Task: estimate the r2SCAN with HSE06 band edges result for Hf vacancy in pyrochlore La2Hf2O7 [Fd-3m] (in the growth that favours it most).
Answer: E_form at the VBM (q = +3) 2.69 eV, E_form at the VBM (q = +2) 4.19 eV, E_form at the VBM (q = +1) 5.31 eV, E_form at the VBM (q = 0) 6.95 eV, E_form at the VBM (q = -1) 8.60 eV and E_form at the VBM (q = -4) 14.51 eV

Task: estimate the r2SCAN+rVV10 result for a self-trapped hole in HgCd3Cl8 [R-3m].
Answer: E_ST 0.43 eV, level position above the VBM 1.18 eV and lattice deformation energy 0.75 eV

Q: What does r2SCAN give for the (101) surface of B19 TiPd [Pmma] (ending in Ti over Ti)?
A: The WF is 3.71 eV.

Q: What does r2SCAN give for a self-trapped hole (STH) in monoclinic Hg2P3Cl [#15] (remark: no self-trapped carrier was found)?
A: The E_ST is 0.00 eV.